Simulation summary

DFT (r2SCAN) gives cubic Ra₂GaPaO₆ [Fm3̄m] a mean atomic volume of 15.2 Å3/atom.